Q: What does r2SCAN with spin–orbit coupling give for Ta2MnRh (space group P4/mmm)?
A: The orbital moments (spins along c, Mn) is -0.014 μB, the orbital moments (spins along a, Ta) is -0.001 μB and the orbital moments (spins along a, Rh) is 0.009 μB.

Q: What does GW (G₀W₀@r2SCAN) give for chalcopyrite AgInS2?
A: The computed least direct gap is 1.71 eV, the computed band gap with spin-orbit coupling is 1.70 eV and the computed least direct gap with spin-orbit coupling is 1.70 eV.
Experiment gives it a band gap of 1.9 eV (chalcopyrite).

Task: estimate the HSE06 with spin–orbit coupling result for NiHf2S4 (space group Cm).
Answer: undoped Seebeck coefficient (best conducting, 600 K) -103 μV/K, undoped Seebeck coefficient (best conducting, 900 K) -150 μV/K, undoped Seebeck coefficient (second, 600 K) 102 μV/K, undoped Seebeck coefficient (second, 900 K) -115 μV/K, undoped Seebeck coefficient (third, 600 K) -180 μV/K and undoped Seebeck coefficient (third, 900 K) 121 μV/K

Task: estimate the r2SCAN with spin–orbit coupling result for BaLaCuS3 (space group Pnma) (remark: The undoped crystal's own electrons and holes change the coefficient by 10 μV/K or more up to 10¹⁸ per cm³ at 900 K, and the second set's often at heavier doping and lower temperature too. Those values hang on the gap, and on giving electrons and holes the same relaxation time. r2SCAN usually makes a gap too narrow).
Answer: undoped Seebeck coefficient (600 K) -737 μV/K

Task: estimate the r2SCAN with spin–orbit coupling result for Mo5CoRh6 (space group Immm).
Answer: orbital moments (spins along b, Co) 0.086 μB

Task: estimate the r2SCAN+rVV10 result for the corundum-type Al2O3(0001)/Sb(0001) interface (remark: this method failed a lab check: a work of adhesion's change between two substrates).
Answer: contact angle 35 degrees

Q: What does HSE06 with spin–orbit coupling give for electron carriers in La3AgSnS7 (space group P63)?
A: The Seebeck coefficient at 300 K (doping 1e+21 per cm³) is -71 μV/K.

Q: What does DFT (r2SCAN) give for ZrOsGe (space group P-62m)?
A: The field gradient Vzz (Os) is 14.2 ×10²¹ V/m² and the field gradient's asymmetry (Os) is 0.24.

Q: What does r2SCAN+rVV10 give for RbLaHgTe3 (space group Cmcm)?
A: The field gradient's asymmetry (Rb) is 0.23 and the field gradient's asymmetry (La) is 0.14.

Q: What does r2SCAN with HSE06 band edges give for a W_Ta center in NaTa3O8 (space group Ibam) (Wyckoff 8j, x = 0.24, y = 0.26, z = 0)?
A: The zero phonon line (hole capture at charge 0) is 3.40 eV, the relaxation energy (hole capture at charge 0) is 0.74 eV, the mean phonon energy (hole capture at charge 0) is 84 meV, the lower bound on the Huang Rhys factor (hole capture at charge 0) is 8.8, the classical barrier to nonradiative capture (hole capture at charge 0) is 2.38 eV and the emission peak if radiative (hole capture at charge 0) is 2.66 eV.

Q: What does G₀W₀@PBE give for InVO4 (space group Cmcm) (structure relaxed at the r²SCAN level)?
A: The computed band gap is 5.08 eV.

Task: estimate the DFT (r2SCAN) result for 197Au Mössbauer spectroscopy of YAgAu2 (space group Pmmn).
Answer: quadrupole splitting (Au) 0.40 mm/s, field gradient Vzz (Au) 3.72 ×10²¹ V/m² and field gradient's asymmetry (Au) 0.27